DFT results

formula & case & method & remark & Hirshfeld moment of Ti [μB] & net spin moment [μB] \\
\hline
one Ti atom on free-standing pristine graphene, at 6% biaxial tension & where it lands & r²SCAN+rVV10 & the spin state depends on the k-mesh & 1.92 & 2 \\